DFT results

## F2 S1 Sr2 in P-3m1
r²SCAN results
elastic constant (C11): 99.8 GPa
elastic constant (C12): 36.6 GPa
elastic constant (C13): 42.9 GPa
elastic constant (C33): 112 GPa
elastic constant (C44): 39.9 GPa
elastic constant (C14): -2.9 GPa

## V12ZnSn3 in Pmmm
r²SCAN results
remark: metallic, and in good metals electrons carry most of the heat
bulk over shear modulus: 1.71
longitudinal sound speed: 5.53 km/s
transverse sound speed: 3.17 km/s
mean sound speed: 3.52 km/s
Debye temperature: 422 K
minimum lattice thermal conductivity: 1.1 W/(m K)

## zinc indium sulfide in I-42m
r²SCAN results
bulk over shear modulus: 1.86
longitudinal sound speed: 4.05 km/s
transverse sound speed: 2.27 km/s
mean sound speed: 2.53 km/s
Debye temperature: 259 K
minimum lattice thermal conductivity: 0.57 W/(m K)

## C10H15NO2S in P2_1
r²SCAN+rVV10 results
energy above hull: 183 meV/atom
cohesive energy: 4.52 eV/atom
density: 1.41 g/cm³

## C6H3ONCl4 in P-1
HSE06 results
calculated band gap: 3.15 eV

## Bi1 Ca2 Sn2 in P4/mbm
r²SCAN+rVV10 results
shear modulus: 16.8 GPa
Young's modulus: 44.9 GPa
Poisson ratio: 0.33
density: 5.86 g/cm³
hydrostatic bulk modulus: 44.9 GPa
universal anisotropy index: 3.4

## Ba1 Mn1 O9 Si3 in P-6c2
r²SCAN+U results
gap slope with pressure: 62.3 meV/GPa
calculated gap slope with log volume: -8.09 eV
calculated least direct gap slope with log volume: -8.09 eV
log moment slope with log volume: 0.36
hydrostatic bulk modulus: 130 GPa

## Cl6 Cu1 I2 Rb1 in P-1
r²SCAN+rVV10 results
volume: 30.9 Å³/atom

## Ba1 In1 Li1 Sb2 in I-4m2
r²SCAN+rVV10 results
field gradient Vzz (Li): -0.057 ×10²¹ V/m²
field gradient's asymmetry (Li): 0.00
quadrupole coupling size (Li): 0.055 MHz
highest NQR line (Li): 0.028 MHz
field gradient Vzz (Ba): 1.48 ×10²¹ V/m²
field gradient's asymmetry (Ba): 0.00

## Mn2Pd5Pt2 in P-1
r²SCAN results
states at the Fermi level: 0.81 per eV per atom

## Mg3 Ni1 Y10 in P6_3/mmc
r²SCAN results
states at the Fermi level per eV per atom of its element (Y 4d): 1.09
states at the Fermi level per eV per atom of its element (Ni 3d): 0.11

## Sc1 Sn3 in Cmcm
r²SCAN results
nearest neighbours (Sn–Sn): 2.93 Å
nearest neighbours (Sc–Sn): 3.10 Å

## Co3 Ir1 in Cmmm
r²SCAN results
nearest neighbours (Co–Co): 2.56 Å
nearest neighbours (Co–Ir): 2.56 Å

## Ta4V2Si5 in Ibam
r²SCAN results
interband ε2 (0.5 eV): 76
interband ε2 (0.75 eV): 52
interband ε2 (1 eV): 37
interband ε2 (1.25 eV): 29
interband ε2 (1.5 eV): 25
interband ε2 (2 eV): 18

## Fe3 Ge1 Ni6 in P2_1/m
r²SCAN results
mean Bader charge (Fe): 0.38 e
mean Bader charge (Ni): -0.21 e
mean Bader charge (Ge): 0.11 e

## K2 Sb2 Se6 Sn1 in P-3, recoil-free γ-ray resonance absorption by antimony-121
r²SCAN+rVV10 results
isomer shift against InSb (Sb): -4.11 mm/s
quadrupole coupling (Sb): 10.23 mm/s
field gradient Vzz (Sb): -23.3 ×10²¹ V/m²
field gradient's asymmetry (Sb): 0.00

## Y2ScCu in P4mm
r²SCAN results
magnetic moment: 0.39 μB/atom

## I4 Nb1 O1 Rb1 in C2
r²SCAN+rVV10 results
nearest neighbours (Nb–O): 1.75 Å
nearest neighbours (Nb–I): 2.78 Å
nearest neighbours (Rb–I): 3.61 Å

## Mg14NbCu in P-6m2
r²SCAN results
bulk modulus: 44 GPa

## Cs2Hg2Te2S in C2/m
HSE06 results
calculated least direct gap: 1.61 eV
calculated band gap with spin-orbit coupling: 1.09 eV
calculated least direct gap with spin-orbit coupling: 1.45 eV

## H1 Lu1 Se1 in P-6m2
r²SCAN shifted to the HSE06 gap results
refractive index at long wavelengths: 2.79
electronic permittivity: 7.76
refractive index at 589 nm: 2.98
birefringence at long wavelengths: 0.038
birefringence at 589 nm: 0.010
onset of direct absorption at 1 per μm: 2.72 eV

## calcium ruthenium trioxide in I4/mcm
HSE06 results
calculated gap of one spin: 1.73 eV

## Sr2MgZn3 in Imm2
r²SCAN results
wavelength (dip in reflectance): 400 nm
reflectance (dip in reflectance): 42 %

## C8H8N4S in P-1
r²SCAN+rVV10 results
mean Bader basin volume (C): 9.7 Å³
mean Bader basin volume (H): 5.0 Å³
mean Bader basin volume (N): 12.5 Å³
mean Bader basin volume (S): 31.6 Å³